DFT results

[r2SCAN-D4/SMD//B3LYP-D4] the aqueous cleavage of the Al-P bond of AlCl2(H2O)-PH2 (a cluster model of AlP) by acid hydrolysis with H3O⁺, 3 further explicit waters, etchant at 1 mol/L, hydrolysis (remark: this method missed its lab check; includes the metal's uptake of water; the metal may hold too few waters): free energy of the pre-reaction complex with respect to the isolated reactants at 25 °C = 13.2 kJ/mol, ΔG(TS1) vs. separated reactants (H transfer, 25 °C) = 24.5 kJ/mol, free energy of the intermediate with respect to the isolated reactants at 25 °C (bond unbroken, no new group on the metal center except water) = -69.6 kJ/mol, Gibbs free energy change from the separated reactants to the product complex at 25 °C = -92.0 kJ/mol
[r2SCAN-D4/SMD//B3LYP-D4] aqueous-phase hydrolysis of the Si-O linkage by H3O⁺ in the SiF3-OSiH3 cluster representing SiO2, plus 6 explicit H2O, etchant conc. 1 M, proceeding associatively (remark: this method missed its lab check; probably too high, as the hydronium must stay beside the bond): free energy of the pre-reaction complex with respect to the isolated reactants at 25 °C = 25.2 kJ/mol, Gibbs free energy change at 25 °C from the separated reactants to transition state 1 (Si-O bond-forming step) = 34.5 kJ/mol, G_rel of the 1st intermediate (adduct, T = 25 °C, referenced to separated reactants) = 20.1 kJ/mol, relative Gibbs energy of the adduct INT2 (25 °C, separated reactants as zero) = 16.6 kJ/mol, G_rel of the 3rd TS (H transfer, T = 25 °C, zero at separated reactants) = 29.7 kJ/mol, Gibbs free energy change for forming the third intermediate (adduct) from the isolated reactants at 25 °C = 31.7 kJ/mol
[PBE0-D3(BJ)/SMD//B3LYP-D4] the aqueous cleavage of the Si-O bond of Si(CH3)2-O in the ring Si(CH3)2O(SiH2O) (a cluster model of a low-k organosilicate) by HF, 3 further explicit waters, etchant at 1 mol/L, associative path (remark: this method missed its lab check): free energy of the pre-reaction complex with respect to the isolated reactants at 25 °C = 23.0 kJ/mol, Gibbs free energy change from the separated reactants to the product complex at 25 °C = -88.9 kJ/mol
[r2SCAN-D4/SMD//B3LYP-D4] the aqueous cleavage of the Si-H bond of SiH-H on an edge of a ten-atom cage cut from silicon and capped with H, as on a (100) face (a cluster model of silicon) by NH2O⁻, 3 further explicit waters, etchant at 1 mol/L, associative path (remark: this method missed its lab check): free energy of the pre-reaction complex with respect to the isolated reactants at 25 °C = 22.8 kJ/mol, ΔG(INT) vs. separated reactants (adduct, 25 °C) = 4.2 kJ/mol, ΔG‡ of TS2 (Si–H scission with H transfer, 25 °C) measured from the separated reactants = 59.3 kJ/mol, Gibbs free energy change from the separated reactants to the product complex at 25 °C = -55.0 kJ/mol